Compound; System; Method; Remark; 0 K thermochemical limit for the reaction [eV]
gas-phase ion-pair formation e⁻ + PtF(acac) → PtF⁻ + acac⁺ (rearranged) + e⁻; acac: acetylacetonato; r²SCAN-D4//ωB97X-D3(BJ); not checked against measurements; 10.07
gas-phase dissociative ionization e⁻ + BMe3(thf) → BMe3 + THF⁺ + 2 e⁻; thf: tetrahydrofuran; B2GP-PLYP-D3(BJ)//ωB97X-D3(BJ); not checked against measurements; 9.61
gas-phase dissociative electron attachment e⁻ + As(iPr)3 → As(iPr)2 + iPr⁻; -; B2GP-PLYP-D3(BJ)//ωB97X-D3(BJ); not checked against measurements; 2.75
the gas-phase dissociative ionization e⁻ + WO2(OtBu)2 → WO2(OtBu)⁺ + OtBu + 2 e⁻; -; r²SCAN-D4//ωB97X-D3(BJ); not checked against measurements; 13.09
the gas-phase dissociative ionization e⁻ + PCl2(hmds) → PCl2 + hmds⁺ (rearranged) + 2 e⁻; hmds: bis(trimethylsilyl)amido; PBE0-D3(BJ)//ωB97X-D3(BJ); not checked against measurements; 9.17
the gas-phase ion-pair formation e⁻ + Mg(NH2)(OtBu) → Mg(NH2)⁻ + OtBu⁺ (rearranged) + e⁻; -; CCSD(T)//ωB97X-D3(BJ); not checked against measurements; 9.18
gas-phase dissociative ionization e⁻ + Hf(SiCl3)(NMe2)3 → Hf(SiCl3)(NMe2)2 + NMe2⁺ (rearranged) + 2 e⁻; -; PBE0-D3(BJ)//ωB97X-D3(BJ); not checked against measurements; 10.23
gas-phase dissociative ionization e⁻ + HfF2(NMe2)2 → HfF2(NMe2) + NMe2⁺ (rearranged) + 2 e⁻; -; B2GP-PLYP-D3(BJ)//ωB97X-D3(BJ); not checked against measurements; 9.83
gas-phase dissociative ionization e⁻ + ZrH(vinyl)3 → Zr(vinyl)3⁺ (rearranged) + H + 2 e⁻; -; PBE0-D3(BJ)//ωB97X-D3(BJ); not checked against measurements; 8.31
gas-phase ion-pair formation e⁻ + Zr(NHMe)(NMe2)3 → Zr(NHMe)(NMe2)2⁺ + NMe2⁻ + e⁻; -; B2GP-PLYP-D3(BJ)//ωB97X-D3(BJ); not checked against measurements; 8.53
the gas-phase dissociative ionization e⁻ + CoCp(NMe3) → CoCp⁺ + NMe3 + 2 e⁻; -; B2GP-PLYP-D3(BJ)//ωB97X-D3(BJ); not checked against measurements; 8.57
gas-phase ion-pair formation e⁻ + WCl5·C5H5N → WCl5⁻ + C5H5N⁺ + e⁻; py: pyridine; r²SCAN-D4//ωB97X-D3(BJ); not checked against measurements; 6.97
gas-phase ion-pair formation e⁻ + BCl2(hfac) → BCl(hfac)⁺ + Cl⁻ + e⁻; hfac: hexafluoroacetylacetonato; B2GP-PLYP-D3(BJ)//ωB97X-D3(BJ); not checked against measurements; 6.94
gas-phase dissociative ionization e⁻ + Y(iPr)Cl2 → Y(iPr)Cl⁺ + Cl + 2 e⁻; -; CCSD(T)//ωB97X-D3(BJ); not checked against measurements; 11.04
reaction WF5(SH)(g) + e⁻ → WF5(g) + SH⁻(g); -; CCSD(T)//ωB97X-D3(BJ); "not checked against measurements; some of this molecule's thresholds have a large triples correction"; 0.08
gas-phase dissociative electron attachment e⁻ + Sn(OH)(iPr-amd) → Sn(iPr-amd) + OH⁻; iPr-amd: N,N'-diisopropylacetamidinato; B2GP-PLYP-D3(BJ)//ωB97X-D3(BJ); not checked against measurements; 2.16
gas-phase dissociative ionization e⁻ + Sc(NH2)(OEt)2 → Sc(NH2)(OEt)⁺ + OEt + 2 e⁻; -; r²SCAN-D4//ωB97X-D3(BJ); "not checked against measurements; a structure keeps a stray imaginary mode"; 10.34
the gas-phase dissociative ionization e⁻ + RuH(iPr-amd)(CO)2 → RuH(iPr-amd)(CO)⁺ + CO + 2 e⁻; iPr-amd: N,N'-diisopropylacetamidinato; r²SCAN-D4//ωB97X-D3(BJ); not checked against measurements; 9.01
gas-phase dissociative electron attachment e⁻ + CrO2Et2 → Cr(O)Et2⁻ + O; -; PBE0-D3(BJ)//ωB97X-D3(BJ); "not checked against measurements; the double hybrid and the other functionals disagree"; 3.34
the gas-phase dissociative ionization e⁻ + NbF5(SMe2) → NbF4(SMe2)⁺ + F + 2 e⁻; -; ωB97M-V//ωB97X-D3(BJ); not checked against measurements; 12.47
gas-phase dissociative ionization e⁻ + CoCp(NCMe) → CoCp + MeCN⁺ + 2 e⁻; NCMe: acetonitrile; ωB97M-V//ωB97X-D3(BJ); "not checked against measurements; a ground state's spin is unsure"; 13.22
gas-phase ion-pair formation e⁻ + MoCl3(OEt) → MoCl2(OEt)⁺ + Cl⁻ + e⁻; -; CCSD(T)//ωB97X-D3(BJ); not checked against measurements; 7.65
the gas-phase dissociative electron attachment e⁻ + MoCl4(NCMe) → MoCl3(NCMe)⁻ (rearranged) + Cl; NCMe: acetonitrile; B2GP-PLYP-D3(BJ)//ωB97X-D3(BJ); not checked against measurements; 0.97
the gas-phase dissociative electron attachment e⁻ + Hf(NMe2)3(SMe) → Hf(NMe2)2(SMe) + NMe2⁻; -; r²SCAN-D4//ωB97X-D3(BJ); not checked against measurements; 3.54
the gas-phase dissociative electron attachment e⁻ + AsMe2(NHtBu) → AsMe2⁻ + NHtBu; -; PBE0-D3(BJ)//ωB97X-D3(BJ); not checked against measurements; 2.04
the gas-phase dissociative ionization e⁻ + W(CO)5(PMe3) → W(CO)5 + PMe3⁺ + 2 e⁻; -; r²SCAN-D4//ωB97X-D3(BJ); not checked against measurements; 9.81
the gas-phase dissociative ionization e⁻ + MgCl(SMe) → MgCl + SMe⁺ (rearranged) + 2 e⁻; -; PBE0-D3(BJ)//ωB97X-D3(BJ); not checked against measurements; 11.04
the gas-phase dissociative electron attachment e⁻ + ScCl2(NEtMe) → ScCl2 + NEtMe⁻; -; CCSD(T)//ωB97X-D3(BJ); not checked against measurements; 3.67
the gas-phase dissociative electron attachment e⁻ + MoF5(NiPr2) → MoF5⁻ + NiPr2; -; PBE0-D3(BJ)//ωB97X-D3(BJ); not checked against measurements; -1.28
gas-phase dissociative electron ionization of WOCl4(thf) with loss of Cl⁺, leaving neutral WOCl3(thf) and 2 outgoing electrons; thf: tetrahydrofuran; B2GP-PLYP-D3(BJ)//ωB97X-D3(BJ); not checked against measurements; 15.61
gas-phase ion-pair formation e⁻ + RhH(chd) → RhH⁻ + chd⁺ + e⁻; chd: 1,3-cyclohexadiene; CCSD(T)//ωB97X-D3(BJ); "not checked against measurements; some of this molecule's thresholds have a large triples correction; spin-contaminated"; 9.63
dissociative electron ionisation of an isolated TaF4(OH) molecule giving neutral TaF3(OH), F⁺ and 2 outgoing electrons; -; CCSD(T)//ωB97X-D3(BJ); not checked against measurements; 23.37